First-principles data

Calculations on monoclinic HgCd2SSe2 in Cm with DFT-LDA yield a formation energy of -0.46 eV/atom.

Calculations on rhombohedral Y3Ag2Al7 in R-3m with GGA-PBEsol yield a formation energy of -0.49 eV/atom.

With HSE, we obtain for monoclinic Ti3C2O in C2/m a formation energy of -1.64 eV/atom.

With rVV10, we obtain for monoclinic FeNb2S6 in Cm (Cm ordered phase, 56% dissimilar pairs) a formation energy of -0.95 eV/atom.